- Cu$_{2}$HgSiS$_{2}$TeSe (P1, triclinic): HSE effective mass of electrons 0.15 m0
- Al$_{4}$SiO$_{8}$ (C2/m, monoclinic), -3.6% biaxial strain in the (001) plane: GGA-PBEsol effective mass of electrons 0.42 m0
- vanadium molybdenum oxide V$_{2}$MoO$_{8}$ (Cmm2, orthorhombic): GGA-PBEsol effective mass of electrons 0.88 m0
- GeNH$_{6}$F (R3m, rhombohedral): rev-vdW-DF2 effective mass of electrons 0.60 m0
- lithium nitrate (R$\bar{3}$c, rhombohedral): WC effective mass of electrons 3.74 m0
- strontium magnesium hydride Sr$_{2}$MgH$_{6}$ (P$\bar{3}$m1, trigonal): M06-SX effective mass of electrons 0.40 m0
- LaBiO3 (P-3m1), on the lattice of YBiO3: GGA-PBEsol effective mass of electrons 0.79 m0
- dinitrogen oxide (Pnma, orthorhombic), at 6 GPa: rev-vdW-DF2 (remark: doubtful) effective mass of electrons 1.92 m0
- KNiO6I (P312), +2.4% uniaxial strain along [0001]: LDA (remark: doubtful) effective mass of electrons 3.12 m0
- NaCuCdS2 (P3m1), at 6 GPa: r²SCAN effective mass of electrons 0.21 m0
- cesium tetrathioarsenate (I$\bar{4}$3m, cubic): r²SCAN (remark: doubtful) effective mass of electrons 0.74 m0
- thiourea (thiocarbamide) (Pnma, orthorhombic), at 4 GPa: vdW-DF effective mass of electrons 1.32 m0
- B2 calcium monoselenide: MS-B86bl effective mass of electrons 0.47 m0
- RbNa2MnO4 (I-4): HSE (remark: doubtful) effective mass of electrons 2.38 m0
- lutetium sesquisulfide (R$\bar{3}$m, rhombohedral), +2% biaxial strain in the (0001) plane: r2SCAN+D3(BJ) effective mass of electrons 0.61 m0
- C$_{8}$H$_{6}$Cl$_{4}$ (P$\bar{1}$, triclinic), on the lattice of C8H6Br4: HSE06+D3(BJ) (remark: doubtful) effective mass of electrons 2.86 m0
- ytterbium oxide chloride (R$\bar{3}$m, rhombohedral), -3% uniaxial strain along [11-20]: rev-vdW-DF2 effective mass of electrons 1.22 m0
- C$_{6}$H$_{4}$BCl$_{3}$N$_{2}$Te (C2/m, monoclinic), on the lattice of C6H4BCl3N2Se: rVV10 effective mass of electrons 1.87 m0
- CaGeCl4 (C2/m): rSCAN effective mass of electrons 0.68 m0
- Pb3Sn2CdS6 (C2/m): r²SCAN effective mass of electrons 0.16 m0
- Mg$_{2}$GeSiO$_{6}$ (Cc, monoclinic): r²SCAN effective mass of electrons 0.45 m0
- AgAlSiTe4 (I-4): WC effective mass of electrons 0.48 m0
- NaAlSiSe$_{4}$ (I$\bar{4}$, tetragonal): GGA-PBEsol effective mass of electrons 0.63 m0
- ScBN$_{2}$ (P3m1, trigonal): r²SCAN (remark: doubtful) effective mass of electrons 0.88 m0
- Al₂LuYO₆ (P-3m1, no. 164): GGA-PBEsol effective mass of electrons 0.38 m0
- tin platinum sulfide SnPtS$_{4}$ (P2/m, monoclinic): optB88-vdW effective mass of electrons 0.50 m0
- hexagonal barium difluoride, at 16 GPa: WC effective mass of electrons 0.53 m0
- Sn$_{4}$GeTe$_{5}$ (I4, tetragonal), +3% biaxial strain in the (001) plane: GGA-PBEsol effective mass of electrons 0.13 m0
- potassium strontium cadmium telluride K$_{2}$SrCd$_{2}$Te$_{4}$ (C2/m, monoclinic), -0.8% biaxial strain in the (010) plane: GGA-PBEsol effective mass of electrons 0.18 m0
- RbLiH$_{2}$Br$_{2}$Cl$_{2}$ (C2, monoclinic), +1.2% uniaxial strain along [010]: GGA-PBEsol effective mass of electrons 0.41 m0
- strontium tin zirconium oxide SrSnZr$_{2}$O$_{6}$ (R3, rhombohedral), at 16 GPa: GGA-PBEsol effective mass of electrons 0.66 m0
- cyclohexasulfur (elemental sulfur): LDA (remark: doubtful) effective mass of electrons 0.64 m0